Task: estimate the PBEsol result for Sr2NbTiO6 in P4/mmm, tetragonal.
Answer: density of states within about 0.4 eV of the Fermi energy 0.192 states/eV per atom

Task: estimate the optB88-vdW result for La2Ru6SiGe3 in P-6m2.
Answer: density of states within about 0.4 eV of the Fermi energy 0.875 states/eV per atom

Experimentally, bulk MgSiN2 (Pna21) has a band gap of 5.6 eV (X-ray emission and absorption).
Q: What does r²SCAN give for a (11-20)-oriented surface of magnesium silicon nitride in P3m1, trigonal (4.7 Å film)?
A: The calculated energy gap is 1.87 eV.

Q: What does TPSS give for CsKCd2Cl6 in Fm-3m, cubic (remark: doubtful)?
A: The hole effective mass (harmonic mean over directions) is 0.586 m_e.

Task: estimate the r²SCAN result for the neutral C self-interstitial in MoSiC2 in P6_3mc, hexagonal (32-atom cell).
Answer: density of states within about 0.4 eV of the Fermi energy 0.430 states/eV per atom

Q: What does PBEsol give for substitutional Ga on the In site in Pt8In2As in P4/mmm, tetragonal (1 in 8)?
A: The ΔE_sub is -0.11 eV.

Q: What does PBEsol give for disilicon carbide in Fd-3m, cubic (remark: doubtful)?
A: The density of states within about 0.4 eV of the Fermi energy is 0.294 states/eV per atom.

Task: estimate the PBEsol result for substitutional O on the N site in TaWCN in Pmm2, orthorhombic (under -2% of biaxial strain in the (001) plane (on the ordered crystal's own axes), 25% O).
Answer: density of states within about 0.4 eV of the Fermi energy 0.124 states/eV per atom

Q: What does PBE+D3(BJ) give for a nanosheet of Al2SbAs in P4mm, tetragonal (2 layers)?
A: The vacuum work function is 4.34 eV.

Task: estimate the PBE result for a neutral Si-on-Ta antisite in TaSiC2 in R3m (28-atom cell).
Answer: mean outward relaxation of the nearest neighbours around the defect -0.147 angstrom and greatest distance moved by any host atom 0.184 angstrom

Task: estimate the MS2 result for HfZrTi2Si4Ge4 in P2 (remark: doubtful: it includes the strain energy of another functional's geometry).
Answer: mixing enthalpy with respect to P2 ZrTiSi2Ge2 and P2 HfTiSi2Ge2 -0.977 meV/atom

Task: estimate the PBEsol result for the (11-20) surface of AgCuCl2 in P3m1 (3.9 Å film).
Answer: VBM depth below vacuum 5.22 eV

Q: What does PBE give for a (0001)-oriented surface of WPb2 in P6_222, hexagonal (5.1 Å film)?
A: The vacuum work function is 3.96 eV.

Task: estimate the PBE result for a (11-20)-oriented surface of Au6Cu in R-3m, rhombohedral (7.3 Å film) (remark: doubtful).
Answer: density of states within about 0.2 eV of the Fermi energy 0.326 states/eV per atom

Experimentally, SiO2 (amorphous) has an electron affinity of 0.9 eV (300 K, approximate).
Task: estimate the HSE06+D3(BJ) result for a (0001)-oriented surface of low quartz (silica) (9.1 Å film).
Answer: electron affinity 4.23 eV

Task: estimate the TPSS result for Cr4MnVO8 in F-43m, cubic (remark: not the ground state; doubtful: it includes the strain energy of another functional's geometry).
Answer: heat of formation -1.76 eV atom⁻¹